formula & space group & method & remark & ΔE$_f$ [eV atom⁻¹] \\
\hline
Mg$_2$Co$_2$Ga & Immm, #71 & DFT (PBEsol) & - & -0.08 \\
cadmium stannate & Fddd, #70 & HSE06 hybrid DFT & doubtful: it includes the strain energy of another functional's geometry & -1.21 \\
Ba$_2$Fe$_{13}$O$_{22}$ & Cmce, #64 & r2SCAN meta-GGA & - & -1.74 \\
Cu$_6$Pb & R$\bar{3}$m, #166 & r2SCAN meta-GGA & - & 0.16 \\
MgAg2SnTe4 & Ama2 & r2SCAN meta-GGA & - & -0.38 \\
In$_8$NAs$_4$Sb$_3$ & R3m, #160 & vdW-DF3-opt2 & doubtful: it includes the strain energy of another functional's geometry & 0.00 \\
La2Cu2Cd & Immm & SCAN+rVV10 & doubtful: it includes the strain energy of another functional's geometry & -0.27 \\
In$_2$CrO$_6$ & I$\bar{4}$2m, #121 & r2SCAN meta-GGA & - & -1.71 \\
BaGa$_2$B$_2$Se$_7$ & R32, #155 & TM & - & -0.45 \\
PdAg$_6$Au$_2$In$_3$ & P3m1, #156 & r2SCAN meta-GGA & doubtful: it includes the strain energy of another functional's geometry & -0.09 \\
Hf4Ni4TlInSb2 & I-4 & DFT (PBEsol) & - & -0.56 \\
AlHfTaO$_6$ & P4$_2$nm, #102 & MACE-MPA-0 (machine-learned potential) & - & -3.27 \\
ZrTiSn$_2$S$_8$ & C2/m, #12 & SCAN & doubtful: it includes the strain energy of another functional's geometry & -0.99 \\
TaW4Mo5 & P4/mmm & MACE-MPA-0 (machine-learned potential) & - & -0.06 \\
Ti$_3$CrTe$_6$ & R$\bar{3}$, #148 & DFT (PBEsol) & - & -0.62 \\
Mo$_2$CrMn$_3$ & R$\bar{3}$m, #166 & r2SCAN meta-GGA & - & 0.25 \\
LuHgPb & P6$_3$/mmc, #194 & DFT (PBEsol) & - & -0.26 \\
CsPbSb & P6$_3$mc, #186 & TPSS & - & -0.29 \\
Sr2V2O5 & Pmmm & DFT-LDA & doubtful: it includes the strain energy of another functional's geometry & -3.07 \\
Nb$_2$Si$_2$CGe$_3$ & Cmm2, #35 & DFT-LDA & doubtful: it includes the strain energy of another functional's geometry & 0.26 \\
Fr2KScCl6 & Fm-3m & HSE06 hybrid DFT & - & -2.22 \\
CuSeF & C2/m & HSE06+D3(BJ) & doubtful: it includes the strain energy of another functional's geometry & -0.63 \\
Mg$_3$Sn$_5$ & Pmmm, #47 & DFT (PBEsol) & doubtful: it relaxed to a cell whose proportions differ from the given one's by over 8% & -0.12 \\
Si$_3$O$_4$ & Pbam, #55 & MACE-MPA-0 (machine-learned potential) & - & -1.93 \\